Calculated properties

[HSE] diamond-cubic germanium, defect pair of H in an interstitial position and a substitutional C dopant (H_i–C_Ge), at the measured lattice, charge 0, spin 1/2, about C3v symmetry, nucleus: Ge with 1 H at 2.17 Å and 3 Ge at 2.41 to 2.42 Å, with the most spin (remark: the isotropic part lacks core polarization): smallest-magnitude principal value of the ⁷³Ge hyperfine tensor = -41.1 MHz, ⁷³Ge principal hyperfine coupling constant of intermediate magnitude = -41.1 MHz, principal ⁷³Ge HFCC of greatest magnitude = -124 MHz